According to ωB97M-V/SMD//B3LYP-D4, the third transition state in the aqueous cleavage of the Ta-O bond of TaO(OH)2-OTaO(OH)2 (a cluster model of Ta2O5) by HF2⁻ with NH4⁺ (3 further explicit waters, etchant at 1 mol/L, its parts already together, a path on which the metal first binds the new group; at this point: 3 H transfers) has a Ta–O(leaving group) Wiberg bond index of 0.69, an IAO-derived charge of the tantalum center of 2.04 e and an IAO charge on the leaving O of -0.85 e. At the ωB97M-V/SMD//B3LYP-D4 level, the second transition state of Ta-O bond rupture in the wet etching of Ta2O5 by aqueous HF2⁻ (cluster model TaO(OH)2-OTaO(OH)2) (3 further explicit waters, etchant at 1 mol/L, a path on which the metal first binds the new group; at this point: Ta-F forms and H transfer) shows a Ta–O(leaving group) Wiberg bond index of 0.89, an IAO-derived charge of the tantalum center of 1.97 e and an IAO charge on the leaving O of -0.84 e.